With r2SCAN, we obtain for monoclinic Ba<sub>3</sub>Pd<sub>4</sub>Ge<sub>2</sub> (C2/m) an ε<sub>2</sub>^inter(0.5 eV) of 47, an ε<sub>2</sub>^inter(0.75 eV) of 26, an ε<sub>2</sub>^inter(1 eV) of 21, an ε<sub>2</sub>^inter(1.25 eV) of 23, an ε<sub>2</sub>^inter(1.5 eV) of 15 and an ε<sub>2</sub>^inter(2 eV) of 11.

Calculations on EuGa2(SeO3)4 (P2/m) with r2SCAN yield an avg. Bader vol. (Eu) of 19.0 Å³, an avg. Bader vol. (Ga) of 6.9 Å³, an avg. Bader vol. (Se) of 14.6 Å³ and an avg. Bader vol. (O) of 14.4 Å³.

Calculations on half-Heusler VCoSb with r2SCAN yield an ε<sub>2</sub>^inter(3 eV) of 20 and an ε<sub>2</sub>^inter(5 eV) of 7.9.

Calculations on cubic BaPtSi (P2<sub>1</sub>3) with r2SCAN yield a calculated E<sub>g</sub>^SOC of 0.00 eV.

Calculations on monoclinic Y<sub>4</sub>Mg<sub>3</sub>Ir<sub>2</sub> (P2/m) with r2SCAN yield an Y 4d electron count per atom (filled states) of 2.3, an E<sub>F</sub>-referenced center of mass of the occupied Y 4d partial DOS of -1.89 eV, an Ir 5d electron count per atom (filled states) of 8.2 and an E<sub>F</sub>-referenced center of mass of the occupied Ir 5d partial DOS of -2.64 eV.

With r2SCAN, we obtain for triclinic LiCdBO<sub>3</sub> (P-1) a conduction-band density-of-states effective mass of 0.48 m₀, an effective density of states at the conduction band edge at 300 K of 8.5e+18 per cm³, a CB1–CB2 separation of 3.18 eV, a hole mass of 4.3 m₀, a hole DOS effective mass of 7.3 m₀ and an effective density of states in the valence band at 300 K of 5e+20 per cm³.

Calculations on monoclinic C<sub>18</sub>H<sub>12</sub>Cl<sub>4</sub> (P2<sub>1</sub>/c) with r²SCAN+rVV10 yield a conduction-band density-of-states effective mass of 3.6 m₀, an effective density of states at the conduction band edge at 300 K of 1.7e+20 per cm³, a CB1–CB2 separation of 0.00 eV, a hole mass of 7.1 m₀, a hole DOS effective mass of 5.9 m₀ and an effective density of states in the valence band at 300 K of 3.6e+20 per cm³.

With r²SCAN+rVV10, we obtain for monoclinic ScPuI<sub>4</sub> (P2/m) a shortest Sc–I bond length of 2.99 Å and a shortest Pu–I bond length of 3.13 Å.

Calculations on tetragonal Y<sub>2</sub>Pt<sub>3</sub>GaAl<sub>4</sub> (P-4m2) with r2SCAN yield an electronic density of states N(E<sub>F</sub>) with SO coupling of 0.55 per eV per atom.

With r²SCAN+rVV10, we obtain for cubic CsSnI<sub>3</sub> (Pm-3m) a calculated minimum direct band gap with spin-orbit coupling of 0.10 eV.

With r²SCAN+rVV10, we obtain for LiHgSnI3 (P21/m) an average partial charge on lithium by Bader partitioning of 0.90 e, an average partial charge on mercury by Bader partitioning of -0.07 e, an average partial charge on tin by Bader partitioning of 0.96 e and an average partial charge on iodine by Bader partitioning of -0.60 e.

With r2SCAN, we obtain for orthorhombic KFeNp<sub>2</sub>S<sub>4</sub> (Cmcm) a conduction-band density-of-states effective mass of 1.4 m₀, an effective density of states at the conduction band edge at 300 K of 4e+19 per cm³, a separation between the lowest conduction band and the next one of the same spin of 0.00 eV, a hole mass of 6.5 m₀, a hole DOS effective mass of 6.2 m₀ and an effective density of states in the valence band at 300 K of 3.9e+20 per cm³.

With r2SCAN, we obtain for tetragonal La<sub>2</sub>Ni<sub>4</sub>AgSn<sub>3</sub> (P-4m2) an Ag 4d electron count per atom (filled states) of 9.8, an E<sub>F</sub>-referenced center of mass of the occupied Ag 4d partial DOS of -5.02 eV, a Sn 5s electron count per atom (filled states) of 1.4, an E<sub>F</sub>-referenced center of mass of the occupied Sn 5s partial DOS of -7.74 eV, a Sn 5p electron count per atom (filled states) of 3.0 and an E<sub>F</sub>-referenced center of mass of the occupied Sn 5p partial DOS of -2.72 eV.

Calculations on hexagonal K<sub>2</sub>Zn<sub>2</sub>SbAs (P-6m2) with r²SCAN+rVV10 yield a K 3p electron count per atom (filled states) of 6.0, a DOS-weighted average of E − E<sub>VBM</sub> over occupied K 3p states of -14.75 eV, a Zn 3d electron count per atom (filled states) of 10, a DOS-weighted average of E − E<sub>VBM</sub> over occupied Zn 3d states of -7.52 eV, a Sb 5s electron count per atom (filled states) of 1.7 and a DOS-weighted average of E − E<sub>VBM</sub> over occupied Sb 5s states of -9.32 eV.

Calculations on rhombohedral La<sub>3</sub>Co<sub>2</sub>Ni<sub>7</sub> (R-3m) with r2SCAN yield a shortest Co–Ni bond length of 2.45 Å, a NN Ni–Ni separation of 2.50 Å, a shortest La–Co bond length of 2.90 Å and a shortest La–Ni bond length of 2.90 Å.

Calculations on 4H-BaRuO<sub>3</sub> (P6<sub>3</sub>/mmc) with r2SCAN yield a Ba 5d projected DOS at the Fermi level (states/eV per Ba atom) of 0.033, a Ru 4d projected DOS at the Fermi level (states/eV per Ru atom) of 1.13 and an O 2p projected DOS at the Fermi level (states/eV per O atom) of 0.16.